Simulation summary

A nanosheet of TiZrPTe2 was studied in PW91, where its average DOS within approximately ±0.2 eV of the Fermi level equals 0.449 states/eV per atom.

intermetallic ZnAuCu (#74) was studied in DFT-PBEsol, where its average DOS within approximately ±0.2 eV of the Fermi level equals 0.328 states/eV per atom.

Au5Sn (R32) was studied in WC, where its average DOS within approximately ±0.2 eV of the Fermi level equals 0.291 states/eV per atom.

SnC (tin carbide) (#156) was studied in r2SCAN+rVV10, where its average DOS within approximately ±0.2 eV of the Fermi level equals 0.221 states/eV per atom.

Within WC, Cu3PTe4 (#121) (ε_biax = +2% in the (100) plane) is found to have an average DOS within approximately ±0.2 eV of the Fermi level of 0.285 states/eV per atom.

Within DFT-PBEsol, Cr2OSeI2 (Pmm2) (on the lattice of Cr2OSI2) is found to have an average DOS within approximately ±0.2 eV of the Fermi level of 0.173 states/eV per atom, a spin polarization near EF of 99.71 % and a maximum site-projected spin moment of 3.438 μ_B.

WAg (Pmma) was studied in revTPSS, where its average DOS within approximately ±0.2 eV of the Fermi level equals 0.694 states/eV per atom and its Fermi velocity averaged over the Fermi surface equals 4.434 10⁵ m/s.

Within PBE+D3(BJ), Sn (Pm-3m) (remark: doubtful) is found to have an average DOS within approximately ±0.2 eV of the Fermi level of 0.572 states/eV per atom and a Fermi velocity averaged over the Fermi surface of 13.28 10⁵ m/s.

ordered Mg0.5Cd0.5SnS2 (#65) (external pressure of 8 GPa) was studied in LAK, where its average DOS within approximately ±0.2 eV of the Fermi level equals 0.126 states/eV per atom.

Ba2TiRuO6 (P4/mmm) (-1% biaxial strain in the (001) plane) was studied in WC, where its average DOS within approximately ±0.2 eV of the Fermi level equals 0.377 states/eV per atom.

Within LAK, Ti2CN (P4/mmm) (at 4 GPa) is found to have an average DOS within approximately ±0.2 eV of the Fermi level of 0.304 states/eV per atom and a Fermi velocity averaged over the Fermi surface of 6.316 10⁵ m/s.

Within DFT-PBE, VHfCN (#123) (+2% equibiaxial strain in (001), other strain components zero) is found to have an average DOS within approximately ±0.2 eV of the Fermi level of 0.742 states/eV per atom and an average in-plane normal stress (+ tensile, − compressive) of 10.45 GPa.

Hg2SnSe2Te (P3m1) (at 1.5 GPa) was studied in DFT-PBEsol, where its average DOS within approximately ±0.2 eV of the Fermi level equals 0.202 states/eV per atom.

Within WC, MnTe (P63/mmc) (+2.4% biaxial strain in the (0001) plane, other dimensions held) is found to have an average DOS within approximately ±0.2 eV of the Fermi level of 1.290 states/eV per atom, a Fermi velocity averaged over the Fermi surface of 2.194 10⁵ m/s, a spin polarization near EF of -37.62 % and a maximum site-projected spin moment of 2.370 μ_B. Measurements on unstrained MnTe (NiAs type, P63/mmc) find an ordered moment of 5 μB (for Mn).

intermetallic Ru3Ir2Co (#164) was studied in DFT-r2SCAN, where its average DOS within approximately ±0.2 eV of the Fermi level equals 0.978 states/eV per atom, its spin polarization near EF equals -6.44 % and its maximum site-projected spin moment equals 1.896 μ_B.

Within DFT-PBEsol, NbTi2Ni2Si3 (niobium titanium nickel silicide) (#6) is found to have an average DOS within approximately ±0.2 eV of the Fermi level of 0.857 states/eV per atom.